Simulation summary

r2SCAN meta-GGA predicts that NTa2Zn4 (space group P-6, No. 174) has a density of 11.00 g/cm³, an energy above competing phases of 96 meV/atom, a cohesive energy of 4.17 eV/atom and a states at Fermi level of 0.24 per eV per atom.
Experiment gives CZr (Fm-3m) a density of 6.73 g/cm³ (cubic, 293 K) and a cohesive energy of 7.79 eV per atom (NaCl type). r2SCAN meta-GGA gives cubic CZr a density of 6.56 g/cm³, an energy above competing phases of -65 meV/atom, a cohesive energy of 7.65 eV/atom and a states at Fermi level of 0.13 per eV per atom.
r2SCAN meta-GGA predicts that Al3Au2Si5 (space group P2/c, No. 13) has a density of 5.28 g/cm³, an energy above competing phases of 73 meV/atom, a cohesive energy of 4.25 eV/atom and a states at Fermi level of 0.16 per eV per atom.
r2SCAN meta-GGA gives Al4MnN5 (space group I-4, No. 82) a density of 3.62 g/cm³, an energy above competing phases of 146 meV/atom and a cohesive energy of 5.43 eV/atom.